Calculated properties

Formula, Space group, Case, Theory, Remark, Result
wurtzite AlN, P6₃mc, "Ca replacing Al paired with Y replacing Al, charge +1, spin 1, about Cs symmetry, nucleus: N with 4 Al at 1.85 to 1.90 Å, 2.79 Å from the atom with the most spin, mean of 2 alike", PBEsol on HSE06 geometries, -, isotropic hyperfine parameter A_iso of ¹⁴N 1.19 MHz; dipolar hyperfine coupling T of ¹⁴N (A∥ = A_iso + 2T) 2.02 MHz; Voronoi atomic spin population ρ 0.076 electrons
MgO, Fm-3m, "N on O's site next to Na on Mg's site, charge -1, spin 1/2, about C4v symmetry, nucleus: N with 5 Mg at 2.10 to 2.12 Å and 1 Na at 2.21 Å, part of the defect and with the most spin", HSE06, -, isotropic hyperfine parameter A_iso of ¹⁴N 14.5 MHz; dipolar hyperfine coupling T of ¹⁴N (A∥ = A_iso + 2T) 37.4 MHz; e²Qq/h (¹⁴N) 6.74 MHz; asymmetry parameter η 0.00; Voronoi atomic spin population ρ 0.817 electrons; s-projected spin magnetization within the atom's PAW sphere 0.016 electrons
wurtzite GaN, P6₃mc, "F replacing N paired with P replacing N, charge +1, spin 1/2, about C1 symmetry, nucleus: N with 4 Ga at 1.92 to 1.96 Å, 3.43 Å from the atom with the most spin, mean of 2 alike", PBEsol on HSE06 geometries, this charge is never the stable one, isotropic hyperfine parameter A_iso of ¹⁴N 17.4 MHz; dipolar hyperfine coupling T of ¹⁴N (A∥ = A_iso + 2T) 2.66 MHz; Voronoi atomic spin population ρ 0.059 electrons
beta-Si₃N₄, -, "vanadium replacing Si, charge 0, spin 1/2, about Cs symmetry, nucleus: N with 2 Si at 1.72 Å and 1 V at 1.87 Å, 1.87 Å from the atom with the most spin", r2SCAN on HSE06 geometries, in a test radical the isotropic part was over 25% off the all-electron value, isotropic hyperfine parameter A_iso of ¹⁴N -2.54 MHz; dipolar hyperfine coupling T of ¹⁴N (A∥ = A_iso + 2T) 1.82 MHz
h-BN, -, "B antisite on the N site, at the measured lattice, charge +1, spin 1/2, about C1 symmetry, nucleus: N with 3 B at 1.44 to 1.47 Å, 2.81 Å from the atom with the most spin", r2SCAN on HSE06 geometries, the state is in doubt; in a test radical the isotropic part was over 25% off the all-electron value, isotropic hyperfine parameter A_iso of ¹⁴N 10.0 MHz; dipolar hyperfine coupling T of ¹⁴N (A∥ = A_iso + 2T) 2.61 MHz